Calculated properties

Formula & Symmetry & System & Theory & Remark & Result \\
\hline
Pt9Cr2Ti & P4/mmm & - & MACE-MPA-0 (machine-learned potential) & - & K_0 242 GPa \\
AlNi2Pd2 & I4/mmm & - & DFT-PBEsol & - & formation energy -0.38 eV/atom \\
AlCoRuNb & F-43m & - & DFT-PBEsol & - & lowest ω_opt(Γ) (< 0 if imaginary) 199.8 cm^-1 \\
MgPbSSe & R3m & - & DFT-PBEsol & - & unit-cell edge length a 3.984 Å; c-axis length 19.99 Å; density 6.210 g/cm^3; average nearest-neighbor distance 2.760 Å; shortest Pb nearest-neighbour distance 2.976 Å; maximum first-shell bond length around lead 2.997 Å \\
L12 Al3Pu & - & +4.5% biaxial strain in (001), no Poisson relaxation & DFT-HSE06 & doubtful: the result may have an error that comes from the set-up or the analysis & highest spin moment of any atom 4.791 μB \\
AgNiMg2 & Fm-3m & - & DFT-HSE06 & - & density of states within about 0.2 eV of the Fermi energy 0.340 states/eV per atom; mean magnitude of the group velocity on the Fermi surface 10.30 10⁵ m/s; G_VRH 29.84 GPa; VRH Young's modulus 79.26 GPa; single-crystal elastic constant C11 93.95 GPa; single-crystal elastic constant C12 68.31 GPa \\
MoRuNb2 & P4/mmm & - & DFT-PBEsol & - & density of states within about 0.2 eV of the Fermi energy 0.477 states/eV per atom; mean magnitude of the group velocity on the Fermi surface 3.971 10⁵ m/s; Poisson's ratio (Hill) 0.324; aggregate compressional wave velocity V_P 6.144 km s⁻¹; polycrystalline transverse sound velocity 3.138 km s⁻¹; Debye temperature from elastic wave velocities 416.5 K \\
AlSn5Co6 & Cmmm & ferromagnetic configuration & DFT-r2SCAN & - & unit-cell edge length a 4.352 Å; cell parameter along the b axis 13.10 Å; c-axis length 6.150 Å; density 9.224 g/cm^3; average nearest-neighbor distance 2.630 Å \\